{"compound": "ReGe2", "space_group": "C2/m", "system": "r²SCAN geometry, b < c < a setting", "method": "HSE06 + Boltzmann transport with a constant mean free path", "remark": "not checked against measurements", "transverse orbital magnetoresistance Δρ/ρ (averaged over three axes, with field times mean free path at 100 T nm) [%]": 1.9, "transverse orbital magnetoresistance Δρ/ρ (averaged over three axes, with field times mean free path at 1000 T nm) [%]": 59, "longitudinal orbital magnetoresistance Δρ/ρ (averaged over three axes, with field times mean free path at 100 T nm) [%]": 0.60, "longitudinal orbital magnetoresistance Δρ/ρ (averaged over three axes, with field times mean free path at 1000 T nm) [%]": 13}